Simulation summary

## amorphous In-Zn oxide (In:Zn = 5:1), In atom (bonded to 4 O; to 5 O without the defect; 2.70 Å from the defect) at interstitial H (charge -1; as a hydroxyl; nearest metals In at 2.7 Å, In at 2.7 Å, In at 2.9 Å, In at 3.3 Å and In at 3.3 Å)
DFT-r2SCAN results
remark: such values missed their lab check, which had only other elements; a learned potential made the glass; metals trap two of the electrons, and in HSE06 such forms are almost never as stable as charge +1; includes a lasting rearrangement of the glass
C_Q (e²qQ/h) of ¹¹⁵In: 226 MHz
electric field gradient asymmetry parameter: 0.52

## amorphous InZnO_x (In/Zn = 1/3), In atom (bonded to 5 O at 2.09 to 2.24 Å), defect-free, quenched sample 7
HSE06 on r2SCAN geometries results
remark: such values missed their lab check, which had only other elements; a learned potential made the glass
C_Q (e²qQ/h) of ¹¹⁵In: 371 MHz